Calculated properties

At the ωB97X-D3(BJ) level, the reactant complex of the gas-phase protolysis NbI5 + N2H4 → Nb(NH2NH)I4 + HI (singlet) shows a Nb-I distance (bond that the reaction breaks) of 2.70 Å, a Nb-I Mayer bond order (bond that the reaction breaks) of 1.11, a H-N distance (bond that the reaction breaks) of 1.01 Å, a H-N Mayer bond order (bond that the reaction breaks) of 0.91, a Nb-N distance (bond that the reaction forms) of 2.24 Å and a Nb-N Mayer bond order (bond that the reaction forms) of 1.01.